cobalt (Co) (No. 225), kink in a step parallel to the [011] direction on the (100) facet, modeled as a stepped and kinked (11 $\bar{2}$ 1) surface, not reconstructed, inter-kink distance = 7.3 Å, terrace width = 9.0 Å by DFT (PBEsol) (remark: the same calculation in r2SCAN+rVV10 missed its lab check) -> kink formation energy E$_k$ 202 meV, estimated mean kink–kink distance for noninteracting thermal kinks at T = 25 °C 320 nm, estimated mean kink–kink distance for noninteracting thermal kinks at T = 200 °C 18 nm, estimated mean kink–kink distance for noninteracting thermal kinks at T = 400 °C 4.2 nm